Calculated properties

Q: What does r2SCAN give for As$_{2}$Sb$_{2}$S$_{3}$Se$_{3}$ in R3m?
A: The mean electron effective mass is 0.29 m_e.

Q: What does PBEsol give for the zirconium manganese cobalt germanide ZrMnCoGe in F-43m (under biaxial strain of +3% in the (001) plane, other dimensions fixed)?
A: The calculated band gap is 0.00 eV.

Q: What does HSE06 give for Sr$_{2}$CdPAs in P2$_{1}$/m?
A: The volume is 28.6 Å³/atom.

Task: estimate the PBEsol result for MgSr$_{2}$Zn intermetallic in P4/mmm (remark: without LO-TO splitting).
Answer: highest zone-center phonon frequency 167 cm-1

Task: estimate the HSE06 result for FePt$_{2}$ intermetallic in Immm (remark: doubtful: it relaxed to a cell whose proportions differ from the given one's by over 8%).
Answer: lowest optical phonon at the zone centre (negative if imaginary) 92.00 cm⁻¹

Task: estimate the rev-vdW-DF2 result for the mercury bismuth arsenide HgBiAs in P3m1.
Answer: density of states within about 0.4 eV of the Fermi level 0.260 states/eV per atom

Q: What does r2SCAN give for the potassium sodium gallium silicide KNaGa$_{2}$Si$_{2}$ in P4mm?
A: The density is 3.049 g/cm³, the mean distance to the nearest neighbour is 2.785 Å, the lattice constant a is 4.181 Å, the lattice constant c is 8.031 Å and the mean distance from the Ga site to its 4 nearest neighbours is 2.584 Å.

Q: What does r2SCAN+SOC give for Mg2LaZnP3 in P63/mmc?
A: The hole mass (harmonic mean over directions) is 0.310 m_e.

Q: What does AM05 give for the beryllium magnesium telluride BeMg$_{3}$Te$_{4}$ in Cm?
A: The mean electron effective mass is 0.19 m_e.

Q: What does PBEsol give for V3Mo5 in Im-3m?
A: The Poisson's ratio (Hill average) is 0.333, the longitudinal speed of sound in a polycrystal is 6.462 km/s, the transverse speed of sound in a polycrystal is 3.233 km/s and the elastic Debye temperature is 444.3 K.

Q: What does PBEsol give for ScGaAlN3 in Imm2?
A: The calculated smallest direct gap is 1.995 eV.

Task: estimate the HISS result for the magnesium hafnium oxide Mg$_{6}$HfO$_{8}$ in Fm-3m.
Answer: calculated smallest direct gap 7.520 eV, hole mass (harmonic mean over directions) 1.808 m_e, shear modulus (Hill average) 102.3 GPa, Young's modulus (Hill average) 247.8 GPa, elastic constant C11 239.0 GPa and elastic constant C12 95.03 GPa